Crystal, Symmetry, System, Theory, Remark, Result
tetragonal Al₅P₂Sb₃, I4̄m2, -, DFT (r2SCAN), -, harmonic mean of the directional hole effective masses 0.253 m_0
Cr2AlC, R-3m, "(11-20) surface, 7.0 Å film", HSE12s, doubtful, work function φ 3.9 eV
cubic MgTiCu₄, F4̄3m, "hafnium atom occupying a titanium lattice site (Hf_Ti), 1 in 4", DFT (PBEsol), -, density of states N(E) averaged over approximately EF ± 0.4 eV 0.620 states/eV per atom
ThCrS3, Pnma, -, DFT (PBEsol), not the ground state, atomic volume 18 Å3/atom
cubic CrS₂, Pa3̄, "chlorine atom occupying a sulfur lattice site (Cl_S), 12.5% Cl", DFT-LDA, -, density of states N(E) averaged over approximately EF ± 0.4 eV 0.521 states/eV per atom; spin polarization P close to the Fermi level -10.43 %; total magnetic moment per cell 8.937 μB; max. atomic spin moment ms 2.509 μB
Ni6ZnGa8, R-3, "(0001) surface, 9.7 Å film", MACE-MPA-0 (machine-learned potential), -, E_surf 1.3 J/m2
cubic Cu₃AsS₄, P4̄3m, "magnesium atom occupying an arsenic lattice site (Mg_As), 1 in 4", vdW-DF-cx, doubtful: it includes the strain energy of another functional's geometry, substitution energy -2.2 eV
Pd6Ag2B, Fm-3m, "neutral B vacancy, 36-atom cell, from the pure elements", AM05, doubtful: it includes the strain energy of another functional's geometry, formation enthalpy 1.8 eV
hexagonal In₂BiSb₃, P6̄m2, -, r²SCAN+rVV10, doubtful: the cell and its end members may not have kept one structure, ΔE_mix vs. P6/mmm InBi₂ and P6/mmm InSb₂ 1.602 meV per atom
rhombohedral TiSnPtS₆, R3, "sheet, 3 layers", rVV10, doubtful, ionization energy 6.3 eV
tetragonal La₃GaO, P4/mmm, -, rMS-RPBEl, -, density of states N(E) averaged over approximately EF ± 0.2 eV 0.915 states/eV per atom
tetragonal AgCd₂GaO₄(100) surface, I4̄2m, 7.7 Å film, DFT (r2SCAN), -, ionization energy 6.9 eV
PtNi6Zn2, C2/m, "(100) surface, 11.3 Å film", vdW-DF, doubtful: it includes the strain energy of another functional's geometry, E_surf 2.0 J/m2
monoclinic Ca₂ZnNAs(100) surface, P2₁/m, 12.7 Å film, hybrid DFT (HSE06), -, ionization energy 2.7 eV
Hf2Ti4In3, C2/m, "(100) surface, 13.8 Å film", HSEsol, doubtful: it includes the strain energy of another functional's geometry, E_surf 1.9 J/m2
rhombohedral Ti₂TaMo₂, R3̄m, -, DFT (PBEsol), -, density of states N(E) averaged over approximately EF ± 0.2 eV 1.160 states/eV per atom
Be2HgZnTe4, P3m1, "(11-20) surface, 10.4 Å film", r²SCAN+SOC, doubtful: it includes the strain energy of another functional's geometry, E_surf 0.1 J/m2
orthorhombic NbNi₄(001) surface, Imma, 6.1 Å film, hybrid DFT (HSE06), -, calculated electronic band gap 0.0 eV
Fe2Al3Si, Fd-3m, -, OFR2, -, density of states N(E) averaged over approximately EF ± 0.4 eV 0.568 states/eV per atom
cubic AuAg₃In₈(111) surface, Pm3̄m, 3.8 Å film, r²SCAN+SOC, doubtful, density of states N(E) averaged over approximately EF ± 0.2 eV 0.533 states/eV per atom
tetragonal Sr₂MnO₃Cl, P4/nmm, -, DFT (PBEsol), -, calculated electronic band gap 0.0 eV
rock-salt CdO, -, "fluorine atom occupying an oxygen lattice site (F_O), 1 in 16", MS-PBEl, -, density of states N(E) averaged over approximately EF ± 0.4 eV 0.036 states/eV per atom
monoclinic Pt₇Ag₅, P2/m, "neutral platinum vacancy (V_Pt) (next to 7 Ag and 5 Pt), 24-atom cell, Pt-rich", r²SCAN+SOC, doubtful: it includes the strain energy of another functional's geometry, formation enthalpy 0.9 eV
cubic Nb₄Ru₈LiIn₃, Pm3̄m, -, DFT (r2SCAN), -, density 10.21 g/cm³; mean nearest-neighbour distance 2.701 Å; unit cell dimension a 6.291 Å; average bond length from Li to its 8 closest atoms 2.678 Å; average bond length from In to its 8 closest atoms 2.740 Å
Nb6RuAu, Pm-3, "Ag substituting for Ru, 1 in 4", DFT (r2SCAN), -, unit cell dimension a 5.191 Å; ⟨d⟩ from the doped site to its 12 NNs 2.943 Å; relative variation of the volume per atom 0.732 %
Nb3Ge2, P4/mbm, -, DFT (r2SCAN), -, unit cell dimension a 6.851 Å; unit-cell edge length c 3.564 Å; density 8.416 g/cm³; mean nearest-neighbour distance 2.613 Å; shortest interatomic distance 2.572 Å
cubic TiAgCu₄, F4̄3m, "lithium atom occupying a copper lattice site (Li_Cu), 1 in 16", hybrid DFT (HSE06), -, substitution energy 0.0 eV
Sc2CuSe4, I41/amd, "Br substituting for Se, 1 in 16", PET-MAD-S 1.6 (machine-learned potential), -, substitution energy -1.3 eV
tetragonal MnGa₄Al, I4/mcm, "neutral oxygen interstitial defect (Oᵢ), 24-atom cell", DFT (PBEsol), -, maximum host-atom displacement 0.263 Å
tetragonal TiCu₄ZnAl₂, P4/mmm, "gallium atom occupying a zinc lattice site (Ga_Zn), 1 in 4", r²SCAN+SOC, -, substitution energy 0.2 eV
tetragonal BaAgAl₃, I4mm, "neutral barium vacancy (V_Ba), 25-atom cell", hybrid DFT (HSE06), -, density of states N(E) averaged over approximately EF ± 0.4 eV 0.386 states/eV per atom
tetragonal K₂CdGeO₄, I4̄, "lead atom occupying a germanium lattice site (Pb_Ge), 1 in 4", DFT (r2SCAN), -, unit cell dimension a 5.975 Å; unit-cell edge length c 7.678 Å; ⟨d⟩ from the doped site to its 4 NNs 2.062 Å; relative variation of the volume per atom 3.399 %